DFT results

BeSe in P63mc, (11-20) surface by r2SCAN+rVV10 → ionization potential 6.34 eV
AgCuSiTe3 in Cc by r2SCAN+rVV10 → ΔEf -0.07 eV/atom
Ba2SrMgTe2S3 in P21/m by HSE06 → calculated smallest direct band-gap energy Eg,dir 1.11 eV
RuIr2ZnGa2Ge2 in Pnn2, temperature: 300 by HSE06 → relative weight of the four-phonon channel in the scattering of phonons that carry heat, from HSE06-based Boltzmann transport at 300 K 7.6 %, Λ50 at 300 K (phonon BTE, HSE06) 29.2 nm